Calculated properties

WC predicts that tetragonal SiGeS4 [I-4] (1 + 1 superlattice) has a G_VRH of 16.27 GPa, a Young's modulus E in the Hill approximation of 39.63 GPa, a largest normal-mode wavenumber at the simulation cell's Brillouin-zone center of 522.8 1/cm, a Poisson's ratio (Voigt–Reuss–Hill average) of 0.218, a vL (polycrystal) of 4.006 km s⁻¹ and a transverse sound velocity vt of the polycrystalline aggregate of 2.406 km s⁻¹.
r²SCANh predicts that trigonal BaZnBiH [P3m1] has a theoretical energy band gap of 1.13 eV.
r²SCAN gives 3R-CuCNS an E_f of 0.10 eV/atom.
MACE-MPA-0 (machine-learned potential) gives Sr4NiCo3 [Pmm2] an atomic volume of 26.8 Å^3/atom.